compound, space group, system, theory, remark, result
w-Al₀.₆₇Sc₀.₃₃N with 8.33% As on the anion sublattice, -, "0 GPa, Al₃₂Sc₁₆N₄₄As₄ quasirandom supercell, single configuration, one polar domain", r2SCAN+rVV10, -, clamped-ion piezoelectric constant e33 -0.54 C/m²; internal-strain part of the piezoelectric constant e33 2.23 C/m²; clamped-ion elastic constant C33 362 GPa
gaseous WCl5(NH2), -, name: amidopentachlorotungsten, binary-encounter-Bethe (BEB) theory on G0W0 levels//ωB97X-D3(BJ), not checked against measurements, total electron-impact ionization cross section at 12 eV 0.603 Å²; total electron-impact ionization cross section at 15 eV 3.87 Å²; total electron-impact ionization cross section at 20 eV 10.1 Å²; total electron-impact ionization cross section at 30 eV 18.1 Å²; total electron-impact ionization cross section at 50 eV 24.2 Å²; total electron-impact ionization cross section at 70 eV 25.1 Å²
solid Pt(C10H5F7NO)2 (C10H5F7NO has SMILES [O-]C(=Cc1ccccn1)C(F)(F)C(F)(F)C(F)(F)F), -, "molecular crystal, sp. gr. P21/c, Z(primitive) = 2, assumed isotypic with the Pd analogue", r2SCAN+rVV10//rev-vdW-DF2, the same calculation in rev-vdW-DF2 missed its lab check on differences between like compounds; melting and decomposition are ignored; a very soft mode may overstate the entropy and pressure, log10 of the vapor pressure in Pa (25 °C) -13.2; log10 of the vapor pressure in Pa (175 °C) -2.6; log10 of the vapor pressure in Pa (225 °C) -0.6; log10 of the vapor pressure in Pa (275 °C) 1.1; sublimation temperature at a vapor pressure of 1 Torr 582 K
"Ge–O bond scission in Ge(OH)₃-OGe(OH)₃, a molecular model of GeO₂, via acidic hydrolysis with H₃O⁺ in water", -, "4 extra explicit H2O, [etchant] = 1 M, associative pathway", LC-ωPBE-D3(BJ)/SMD//B3LYP-D4, "this method missed its lab check; probably too high, as the hydronium must stay beside the bond", "Gibbs energy barrier at 25 °C (largest rise from the reactants or any minimum reached first) 50.5 kJ/mol; log10 of the Eyring rate per bond in s⁻¹ (25 °C, 1 mol/L of etchant) 3.9"
2H-MoTe₂, -, Be_Mo, r2SCAN+rVV10 with HSE06 band edges, a charge may not be stable, transition level above valence band (-1/-2) 0.87 eV; transition level below conduction band (-1/-2) 0.32 eV
a single Ta adatom at a close-packed step of Ir(100), -, -, transition-state theory on PBEsol with r2SCAN+rVV10's prefactor, the same calculation in r2SCAN+rVV10 missed its lab check on barriers, rate per path of hopping along the step's foot (25 °C) 1.7e-05 s⁻¹; rate per path of hopping along the step's foot (100 °C) 0.050 s⁻¹; rate per path of hopping along the step's foot (250 °C) 460 s⁻¹; rate per path of hopping along the step's foot (400 °C) 72000 s⁻¹
polar orthorhombic Hf₀.₅Zr₀.₅O₂(111) thin film (space group Pca2_1) with platinum (111) top and bottom electrodes shorted together, -, "6 cation planes thick, ordered alloy, fcc Pt strained to fit the film, abrupt single-domain model, polarization counted from cubic fluorite, with Nb in place of all the outermost cations and 1/2 O added for each outermost cation at its top interface, polarized away from the top interface, at the interface that the polarization points toward", r2SCAN+rVV10, not checked against measurements; an electrode reconstructed, distance from the film's outermost cations to the electrode's first plane 2.75 Å; buckling of the electrode's first plane 0.35 Å; Bader charge of the nearer half of the electrode -1.82 e/nm²; mean Bader charge of the film's outermost O -1.24 e; greatest height of the film's O beyond its outermost cations 0.81 Å
the reaction SiBrI2* → SiBrI* + I* on Mo/Si-terminated tetragonal MoSi2(110), -, -, r2SCAN+rVV10//rev-vdW-DF2, not checked against measurements, reaction energy (each species adsorbed separately) -0.17 eV
amorphous Ga-Zn-O with Ga:Zn = 2:1, -, "Ga atom (neighbours O at 1.84, 1.89 and 1.89 Å; H at 1.56 Å; nearest metal Zn at 3.15 Å; 1.56 Å from the defect) at an O vacancy holding two H (charge 0; as two H on metals; the missing O was bonded to 2 Ga and 1 Zn; nearest metals Ga at 2.0 Å, Zn at 2.0 Å, Ga at 2.3 Å, Ga at 3.2 Å and Ga at 3.2 Å)", r2SCAN, not checked against measurements; a learned potential made the glass; with the core hole its sign may differ, initial-state Ga 1s binding-energy shift (relative to its element's mean in the defect-free film) -0.14 eV; initial-state Ga 1s binding-energy shift (relative to the same atom without the defect) 0.08 eV
one Nb solute atom at a substitutional site 4.0 Å under the FM Ni(111) surface, -, -, rev-vdW-DF2, -, height of Nb above the clean surface's top atoms -3.95 Å; displacement of Nb from the lattice site 0.06 Å; distance from Nb to the nearest Ni 2.49 Å; Bader charge of Nb 1.18 e; change in the slab's magnetic moment -4.5 μB; largest displacement of a host atom 0.12 Å
RuSi, No. 221, "vacancy-assisted Pd migration, substitutional on the Ru site, paired with V_Ru", RPBE on r2SCAN geometries, not checked against measurements; an upper bound; activation energies built on it missed their lab check, migration barrier (in all three dimensions) 3.53 eV; top of the highest hop in which the guest moves (above the lowest guest-vacancy pair) 2.00 eV
+1.5% biaxially strained clean GaAs(110), -, "reaction PH3(g) → PH2* + H* (dissociative adsorption; PH2 goes to the Ga atom and H to the As atom) at two bonded surface atoms (bare Ga and bare As), 1.39 nm² supercell", rev-vdW-DF2//r2SCAN+rVV10, r2SCAN+rVV10 missed its lab check on barriers, activation barrier (from the adsorbed state) 1.31 eV; transition-state energy (relative to the separated reactants) 0.64 eV; reverse barrier 1.09 eV
SiH₃CH₃* → CH₃* + SiH₃* step on a mixed Ni/Si-terminated NiSi(111) slab carrying 1.7 co-adsorbed CH₂CHCH₂ per nm², -, supercell area of 1.16 nm², r2SCAN+rVV10//rev-vdW-DF2, the same calculation in rev-vdW-DF2 missed its lab check on clean surfaces' barriers; the clean surface was searched harder than the layer; it binds differently on the clean surface, "energy of the transition state less that on the clean surface, both relative to the gas -0.56 eV"
anatase TiO₂ co-doped with 1 Lu on Ti and 1 F on O sites per 16 formula units, -, "most stable ordering found, relaxed to zero stress, space group Pm, a ≤ b in the parent anatase cell, single domain at 0 K, clamped lattice", r2SCAN+rVV10 with PBEsol's Born charges and ε∞, "this method missed its lab check; functionals disagree on whether it's polar; the cell is polar, so this may be a frozen ferroelectric's response", "permittivity between fields of ±1 MV/cm (along b) 80.1; polarization induced by 1 MV/cm (along b, in the stiffer sense) 6.04 μC/cm²; energy density stored at 1 MV/cm (along b, in the stiffer sense) 2.79 J/cm³; polarization induced by 1 MV/cm (along b, in the softer sense) 7.97 μC/cm²; energy density stored at 1 MV/cm (along b, in the softer sense) 2.91 J/cm³"
bond-breaking step BH₃* → BH₂* + hydrogen adatom on molybdenum (321) with a preadsorbed (CH₃)₃CN density of 3.0 nm⁻², -, supercell area of 1.67 nm², rev-vdW-DF2, this method missed its lab check on clean surfaces' barriers; the layer rearranges into a lower form than its reference; the layer has a lower arrangement that the search missed; counts from the reactant's rearranged layer; the search may have missed a lower arrangement of the layer, activation barrier from the adsorbed reactant 0.01 eV; reverse activation barrier from the separately adsorbed products 0.71 eV
cubic diamond (C), -, "B_C–Be_C pair, charge 0, spin 1/2, about Cs symmetry, nucleus: C with 3 C at 1.49 to 1.54 Å and 1 Be at 1.60 Å, 2.76 Å from the atom with the most spin, mean of 2 alike", DD-PBE0 on HSE06 geometries, probably depends on the cell's size, isotropic ¹³C hyperfine coupling a 7.89 MHz; axial ¹³C hyperfine coupling b (A∥ = a + 2b) 7.23 MHz; net spin on the atom (in its Voronoi cell) 0.052 electrons